DFT results

PET-OMat-S (machine-learned potential) gives Ni substituting for Mn in tetragonal Hf₃Mn₂Ir intermetallic (P4/mmm) (1 in 8) a substitutional energy of -0.5 eV.
DFT-r2SCAN gives Sr substituting for K in rhombohedral KInH (potassium indium hydride) (R3̄m) (1 in 8) (remark: doubtful) a substitutional energy of 0.1 eV.
DFT (LDA) gives Ge substituting for Mo in 2H-molybdenum diselenide (1 in 8) (remark: doubtful: it includes the strain energy of another functional's geometry) a substitutional energy of 4.5 eV.
DFT (LDA) predicts that Se substituting for O (next to 1 Mg and 3 Sn) in Mg3Sn2ZnO6 (Pm) (1 in 24) (remark: doubtful: it includes the strain energy of another functional's geometry) has a substitutional energy of 3.9 eV.
PET-OMat-S+D3(BJ) (machine-learned potential) predicts that In substituting for Al in trigonal Ga₅AlP₂Sb₄ (P3m1) (1 in 4) has a substitutional energy of 0.3 eV.
DFT-PBEsol predicts that In substituting for vanadium in monoclinic lanthanum vanadate (P2₁/c) (1 in 4) has a substitutional energy of 8.9 eV.
PET-OMat-S (machine-learned potential) predicts that Sn substituting for Pd in Pd6S (P-31c) (1 in 36) has a substitutional energy of -0.9 eV.
r2SCAN+D3(BJ) predicts that Re substituting for Si in wurtzite-stannite MgCu₂SiSe₄ (1 in 4) (remark: doubtful: it includes the strain energy of another functional's geometry) has a substitutional energy of 2.8 eV.